Simulation summary

Q: What does r2SCAN give for Al substituting for Si (site 3 of 3) in Si5GeSn4 (I-4m2) (1 in 15)?
A: The substitution energy E$_{sub}$ is 0.15 eV.

Task: estimate the PET-OMat-S (machine-learned potential) result for Al$_4$Te$_5$S (Cm, monoclinic).
Answer: isotropic shear modulus μ (Hill approximation) 13.19 GPa, VRH Young's modulus 32.40 GPa, largest normal-mode wavenumber at the simulation cell's Brillouin-zone center 410.0 1/cm, formation energy referenced to the I41md phases of Al$_2$S$_3$ and Al$_2$Te$_3$ -0.419 meV/atom, ν (Hill average) 0.228 and longitudinal wave speed c$_L$ in a polycrystal 3.132 km s⁻¹

Q: What does PBEsol give for InTi$_2$ (I4/mmm, tetragonal)?
A: The V/N is 17.9 Å³ per atom.

Q: What does MACE-MPA-0 (machine-learned potential) give for neutral antisite vanadium on the Ga sublattice in GaFeV$_2$ (Ama2, orthorhombic) (supercell size: 32 atoms, reference: pure elements)?
A: The ΔE$_f$ is 0.72 eV.

Task: estimate the r2SCAN result for the NbTiZr$_2$N$_4$(110) surface (P4mm, tetragonal) (6.7 Å slab).
Answer: work function Φ 2.35 eV

Q: What does r2SCAN give for Ru replacing Ag ($\mathrm{Ru_{Ag}}$) in chalcopyrite silver aluminium sulfide (sublattice concentration 1/10)?
A: The net μ$_{spin}$ per cell is 3 μ_B and the highest spin magnetic moment among all atomic sites is 2.130 μ_B.

Task: estimate the r2SCAN result for Hf4TiVN4 (Cm).
Answer: isotropic aggregate V$_S$ 3.490 km s⁻¹ and Debye temperature derived from elastic moduli 493.5 K

Q: What does PET-OMat-S (machine-learned potential) give for the Ni$_6$HfGe$_6$(10$\bar{1}$1) surface (P6/mmm, hexagonal) (11.4 Å slab)?
A: The surface energy is 1.13 J m⁻².